Calculated properties

Mo(111) surface (Im3̄m), t_film = 4.5 Å by BLYP (remark: doubtful: it includes the strain energy of another functional's geometry) => surface energy 2.40 J/m2 [experiment: Mo (bcc, Im-3m): mean surface energy 2.2 J/m²]
TiWGe₂Si₂(110) surface (F222), t_film = 4.1 Å by r2SCAN+D3(BJ)-ATM => surface energy 1.99 J/m2
Si₃CGe₂(112̄0) surface (P3m1), t_film = 5.5 Å by LDA (remark: doubtful: it includes the strain energy of another functional's geometry) => surface energy 0.98 J/m2
MnTe2 (Pa-3), (001) surface, 6.4 Å film by PBE => surface energy 0.24 J/m2
HfPdAl(110) surface (F4̄3m), t_film = 4.3 Å by PBEsol => surface energy 1.76 J/m2
RuPdZnPb (P4mm), (110) surface, 11.4 Å film by r2SCAN+SOC (remark: doubtful: it includes the strain energy of another functional's geometry) => surface energy 0.85 J/m2
Ag(0001) surface (R3̄m), t_film = 21.3 Å by PBEsol => surface energy 0.99 J/m2 [experiment: Ag (Fm-3m): mean surface energy 1.14 J/m² (crystal-vapor)]
MgScAlO₄(112̄0) surface (R3m), t_film = 4.9 Å by revPBE (remark: doubtful: it includes the strain energy of another functional's geometry) => surface energy 1.28 J/m2
ordered TiSi₀.₅Ge₀.₅(010) surface (P6̄m2), t_film = 7.0 Å by PBEsol => surface energy 1.71 J/m2
RuPdGe2 (Pmn21), (010) surface, 11.6 Å film by MACE-MPA-0 (machine-learned potential) => surface energy 1.56 J/m2
LaYO₃(112̄0) surface (P3̄m1), t_film = 3.8 Å by MACE-MPA-0 (machine-learned potential) => surface energy 0.95 J/m2
half-Heusler MgCuBi(110) surface, t_film = 6.7 Å by PBEsol => surface energy 0.75 J/m2
HfMoN₂(112̄0) surface (P6̄m2), t_film = 5.4 Å by SevenNet-0 (machine-learned potential) => surface energy 0.63 J/m2
Ta2VSi6 (C222), (001) surface, 19.4 Å film by PBEsol => surface energy 2.59 J/m2
ordered Zn₀.₅Cd₀.₅Te(110) surface (I4̄2d), t_film = 8.9 Å by bond-order (force field) => surface energy 0.65 J/m2
BaZnOS(100) surface (Cmcm), t_film = 5.9 Å by PBEsol => surface energy 0.78 J/m2
ordered Mg₀.₅Cd₀.₅Te(112̄0) surface (R3m), t_film = 4.6 Å by PET-OMAD-S (machine-learned potential) => surface energy 0.27 J/m2
pyrite-type CdSe2 (Pa-3), (001) surface, 6.7 Å film by PET-OMat-S (machine-learned potential) => surface energy 0.12 J/m2
GeSc₂SeTe₃(010) surface (Imm2), t_film = 8.8 Å by MACE-MPA-0 (machine-learned potential) => surface energy 0.26 J/m2
MgZnO2 (Cm), (010) surface, 4.9 Å film by rigid-ion Morse (force field) => surface energy 1.28 J/m2
PbSnSSe(112̄0) surface (R3m), t_film = 6.4 Å by LDA => surface energy 0.56 J/m2
LaCu₂InO₄(010) surface (C2/m), t_film = 9.1 Å by LDA (remark: doubtful: it includes the strain energy of another functional's geometry) => surface energy 0.76 J/m2
CoFe(112̄0) surface (R3̄m), t_film = 5.0 Å by PBEsol => surface energy 2.73 J/m2
Sr₂TiSnO₆(100) surface (P4/mbm), t_film = 11.3 Å by r2SCAN => surface energy 1.23 J/m2